First-principles data

Calculations on BaSnZr2O6 (Pmm2) with r2SCAN meta-GGA yield a calculated minimum direct energy gap of 3.303 eV.
Calculations on Ge2CO2 (I-4m2, No. 119) (biaxially strained by -1% in the (001) plane) with HSE06@PBE yield a calculated minimum direct energy gap of 2.801 eV.
Calculations on a 2D form of SnSSe (strained +2.4% along both in-plane axes) with HSE06@PBE yield a calculated minimum direct energy gap of 2.151 eV.
With HSE06@PBE, we obtain for In5Ga3Se8 (P3m1, No. 156) (under +1.2% shear between [0001] and [1-100]) a calculated minimum direct energy gap of 1.015 eV.